[PBEsol+DMFT] Ru3LiC (Pm-3m), on the lattice of LiFe3C: largest lasting moment of a d shell in the paramagnet = 0.192 μB, largest instantaneous moment of a d shell = 1.502 μB, mass enhancement of the quasiparticles = 1.292
[PBEsol+DMFT] Al3Cr (I4/mmm) (remark: not the ground state): largest lasting moment of a d shell in the paramagnet = 2.033 μB, largest instantaneous moment of a d shell = 2.683 μB
[PBEsol+DMFT] CuCaOS (P4/nmm): largest lasting moment of a d shell in the paramagnet = 0.004 μB, largest instantaneous moment of a d shell = 0.154 μB, mass enhancement of the quasiparticles = 1.000
[PBEsol+DMFT] Cr2Te (Cmcm): largest lasting moment of a d shell in the paramagnet = 0.360 μB, largest instantaneous moment of a d shell = 2.016 μB, mass enhancement of the quasiparticles = 1.347
[PBEsol+DMFT] YCu2O4 (I41/a), +3% biaxial strain in the (001) plane, other dimensions held: largest lasting moment of a d shell in the paramagnet = 0.322 μB, largest instantaneous moment of a d shell = 0.865 μB, mass enhancement of the quasiparticles = 2.121
[PBEsol+DMFT] Cu5Ba6O15 (R32): largest lasting moment of a d shell in the paramagnet = 0.817 μB, largest instantaneous moment of a d shell = 0.978 μB
[PBEsol+DMFT] VBaO2H (P4/mmm): largest lasting moment of a d shell in the paramagnet = 1.850 μB, largest instantaneous moment of a d shell = 2.198 μB, mass enhancement of the quasiparticles = 6.109
[PBEsol+DMFT] NiRh4 (R-3m): largest lasting moment of a d shell in the paramagnet = 0.288 μB, largest instantaneous moment of a d shell = 1.311 μB, mass enhancement of the quasiparticles = 1.433
[PBEsol+DMFT] V4C3O (R-3m): largest lasting moment of a d shell in the paramagnet = 0.259 μB, largest instantaneous moment of a d shell = 1.796 μB, mass enhancement of the quasiparticles = 1.322
[PBEsol+DMFT] Co7Ti (Fm-3m), -0.75% biaxial strain in the (001) plane: largest lasting moment of a d shell in the paramagnet = 0.511 μB, largest instantaneous moment of a d shell = 1.616 μB, mass enhancement of the quasiparticles = 1.772
[PBEsol+DMFT] SnTiSe2Te2 (P2/m): largest lasting moment of a d shell in the paramagnet = 0.103 μB, largest instantaneous moment of a d shell = 1.488 μB, mass enhancement of the quasiparticles = 1.050
[PBEsol+DMFT] Zn2CoCa2 (Immm), on the lattice of Ca2PdZn2: largest lasting moment of a d shell in the paramagnet = 0.547 μB, largest instantaneous moment of a d shell = 1.370 μB, mass enhancement of the quasiparticles = 1.474
[PBEsol+DMFT] AuNi2Fe (R-3m), +0.75% biaxial strain in the (0001) plane: largest lasting moment of a d shell in the paramagnet = 2.605 μB, largest instantaneous moment of a d shell = 2.804 μB
[PBEsol+DMFT] PdRh2Ir4Cr (P-4m2): largest lasting moment of a d shell in the paramagnet = 0.576 μB, largest instantaneous moment of a d shell = 2.119 μB, mass enhancement of the quasiparticles = 1.186
[PBEsol+DMFT] K2MnF5 (P4/mmm) (remark: not the ground state): largest lasting moment of a d shell in the paramagnet = 3.911 μB, largest instantaneous moment of a d shell = 3.962 μB
[PBEsol+DMFT] MoPtGa (Cmmm): largest lasting moment of a d shell in the paramagnet = 0.149 μB, largest instantaneous moment of a d shell = 1.781 μB, mass enhancement of the quasiparticles = 1.118
[PBEsol+DMFT] Al3AgNiPtZr3 (P-62m): largest lasting moment of a d shell in the paramagnet = 0.000 μB, largest instantaneous moment of a d shell = 1.003 μB, mass enhancement of the quasiparticles = 1.022
[PBEsol+DMFT] Cu2PbO3 (Cmmm), on the lattice of CaCu2O3: largest lasting moment of a d shell in the paramagnet = 0.767 μB, largest instantaneous moment of a d shell = 0.912 μB
[PBEsol+DMFT] Mo2Si (P-31m), +0.75% biaxial strain in the (0001) plane: largest lasting moment of a d shell in the paramagnet = 0.033 μB, largest instantaneous moment of a d shell = 1.762 μB, mass enhancement of the quasiparticles = 1.110
[PBEsol+DMFT] GaAlNi2Fe4 (P-4m2): largest lasting moment of a d shell in the paramagnet = 2.408 μB, largest instantaneous moment of a d shell = 2.667 μB
[PBEsol+DMFT] Mn6Pt2Fe (C2/m) (remark: not the ground state): largest lasting moment of a d shell in the paramagnet = 3.730 μB, largest instantaneous moment of a d shell = 3.856 μB
[PBEsol+DMFT] VZr4B3N2 (R-3m): largest lasting moment of a d shell in the paramagnet = 0.081 μB, largest instantaneous moment of a d shell = 1.657 μB, mass enhancement of the quasiparticles = 1.046
[PBEsol+DMFT] Sn2NiPdLa2 (P-6m2): largest lasting moment of a d shell in the paramagnet = 0.147 μB, largest instantaneous moment of a d shell = 1.025 μB, mass enhancement of the quasiparticles = 1.201
[PBEsol+DMFT] Co5Al3 (Cmmm): largest lasting moment of a d shell in the paramagnet = 1.538 μB, largest instantaneous moment of a d shell = 1.834 μB, mass enhancement of the quasiparticles = 4.287
[PBEsol+DMFT] VAu2 (Cmcm), +1.2% biaxial strain in the (010) plane: largest lasting moment of a d shell in the paramagnet = 2.391 μB, largest instantaneous moment of a d shell = 2.832 μB
[PBEsol+DMFT] Pt5Pd (C2/m): largest lasting moment of a d shell in the paramagnet = 0.081 μB, largest instantaneous moment of a d shell = 0.749 μB, mass enhancement of the quasiparticles = 1.021
[PBEsol+DMFT] VW2Se4Te2 (P3m1): largest lasting moment of a d shell in the paramagnet = 0.798 μB, largest instantaneous moment of a d shell = 2.026 μB, mass enhancement of the quasiparticles = 1.614
[PBEsol+DMFT] BiNiBa4O8 (Cmmm): largest lasting moment of a d shell in the paramagnet = 0.571 μB, largest instantaneous moment of a d shell = 1.307 μB, mass enhancement of the quasiparticles = 2.196
[PBEsol+DMFT] Ni9PtMn2 (P4/mmm): largest lasting moment of a d shell in the paramagnet = 3.407 μB, largest instantaneous moment of a d shell = 3.594 μB
[PBEsol+DMFT] PtNbS4 (P2/m): largest lasting moment of a d shell in the paramagnet = 0.349 μB, largest instantaneous moment of a d shell = 1.682 μB, mass enhancement of the quasiparticles = 1.216
[PBEsol+DMFT] Ni2RhCr (F222): largest lasting moment of a d shell in the paramagnet = 1.728 μB, largest instantaneous moment of a d shell = 2.686 μB, mass enhancement of the quasiparticles = 2.471
[PBEsol+DMFT] Cu2SiSe4 (I-42m), +1.6% biaxial strain in the (110) plane: largest lasting moment of a d shell in the paramagnet = 0.025 μB, largest instantaneous moment of a d shell = 0.434 μB, mass enhancement of the quasiparticles = 1.010